First-principles data

Calculations on Ba12Ag6Au (space group R-3) with r²SCAN yield an EFG Vzz (Ag) of -5.36 ×10²¹ V/m² and an EFG asymmetry (Ag) of 0.25.
With r²SCAN, we obtain for Ir₂Zr₂Mg (space group Immm, #71) an EFG Vzz (Mg) of 3.67 ×10²¹ V/m², an EFG asymmetry (Mg) of 0.64, an absolute value of eQV_zz/h at the magnesium nucleus of 17.6 MHz, a position of the highest-frequency peak in the magnesium NQR spectrum of 4.95 MHz, an EFG Vzz (Zr) of -2.33 ×10²¹ V/m² and an EFG asymmetry (Zr) of 0.84.